HgZnO2(11-20) slab (P3m1), t_film = 5.1 Å / PBE0+D3(BJ) / EA 3.9 eV
SnGeSb4Se8, sheet / PBE+D3(BJ) (remark: doubtful) / EA 5.4 eV
BaHfTe3(1 0 0) slab (Pnma), t_film = 16.1 Å / GGA-PBE / EA 4.4 eV
KO3Cl, (010)-oriented film, thickness ~11 Å, S replacing the outermost O atoms / HSE / EA 2.4 eV
6R-PbI2 (R-3m), sheet, 1 layer / HSE / EA 3.6 eV
Hf4PtS8Se2, freestanding sheet / HSE / EA 4.8 eV
SnPt2S2Te2Se2, freestanding sheet / HSE / EA 4.2 eV
SnGeN2(0 1 0) slab (Ima2), t_film = 7.8 Å / PBE0@PBE / EA 2.8 eV
InGa2N3(0 1 0) slab (Imm2), t_film = 15.0 Å / rev-vdW-DF2 / EA 5.4 eV
2H beta-GaSe, freestanding sheet, 1-layer slab / HSE06@PBE / EA 3.4 eV; vs measured: GaSe (phase not stated): electron affinity 3.35 eV
zincblende CdS(1 1 0) slab, t_film = 8.3 Å / DFT-LDA / EA 4.7 eV; vs measured: CdS (P63mc): electron affinity 4.5 eV (n-type)
chalcopyrite MgSiAs2(1 1 0) slab (I-42d), t_film = 12.6 Å / GGA-PBEsol / EA 4.3 eV
1T-SnSe2 (P-3m1), sheet, 2 layers / r2SCAN+rVV10 / EA 5.4 eV; vs measured: SnSe2 (P-3m1): electron affinity 5.18 eV (n-type)
NbP(1 1 0) slab (I41md), t_film = 8.2 Å / LAK / EA 3.9 eV
Ba3GaN3(0001) slab (P63/m), t_film = 8.5 Å / GGA-PBEsol / EA 2.4 eV
In2PBr(1 0 0) slab (Pmn21), t_film = 6.2 Å / HSE06@PBE / EA 4.3 eV